First-principles data

1. CaAlSiH [P3m1]: r²SCAN + spin-orbit coupling (remark: The undoped crystal's own electrons and holes change the coefficient by 10 μV/K or more up to 10¹⁸ per cm³ at 600 K and up to 10¹⁹ at 900 K, and the second set's often at heavier doping and lower temperature too. Those values, of which some even have their sign reversed, hang on the gap, and on giving electrons and holes the same relaxation time. r2SCAN usually makes a gap too narrow. HSE06 gives these bands a gap of 0.89 eV) undoped conductivity over relaxation time (a, 600 K) 0.019 ×10¹⁸ per Ω m s, undoped conductivity over relaxation time (a, 900 K) 0.27 ×10¹⁸ per Ω m s, undoped conductivity over relaxation time (c, 600 K) 0.0074 ×10¹⁸ per Ω m s, undoped conductivity over relaxation time (c, 900 K) 0.10 ×10¹⁸ per Ω m s
2. Ba2ZrTaS6 [P21/c]: HSE06 + spin-orbit coupling undoped conductivity over relaxation time (third, 300 K) 210 ×10¹⁸ per Ω m s, undoped conductivity over relaxation time (third, 600 K) 210 ×10¹⁸ per Ω m s, undoped conductivity over relaxation time (third, 900 K) 210 ×10¹⁸ per Ω m s
3. CdS [P63mc]: r²SCAN + spin-orbit coupling undoped conductivity over relaxation time (a, 900 K) 0.00035 ×10¹⁸ per Ω m s
4. Ag₂BaSiTe₂Se₂ [#5]: r²SCAN + spin-orbit coupling (remark: The undoped crystal's own electrons and holes change the coefficient by 10 μV/K or more up to 10¹⁸ per cm³ at 600 K and up to 10¹⁹ at 900 K, and the second set's often at heavier doping and lower temperature too. Those values hang on the gap, and on giving electrons and holes the same relaxation time. r2SCAN usually makes a gap too narrow. HSE06 gives these bands a gap of 0.93 eV) undoped conductivity over relaxation time (third, 300 K) 2.9e-05 ×10¹⁸ per Ω m s, undoped conductivity over relaxation time (third, 600 K) 0.013 ×10¹⁸ per Ω m s, undoped conductivity over relaxation time (third, 900 K) 0.13 ×10¹⁸ per Ω m s